Ca3PtIn3Ge2 (space group P-62m)
functional: DFT-r2SCAN
plasma energy ħω_p: 3.23 eV
Fermi velocity vF (rms): 6.03 ×10⁵ m/s
ρ·λ: 30.6 ×10⁻¹⁶ Ω m²
minimum plasma energy ħω_p: 3.18 eV
maximum plasma frequency: 3.32 eV
ρλ along the most favorable axis: 26.1 ×10⁻¹⁶ Ω m²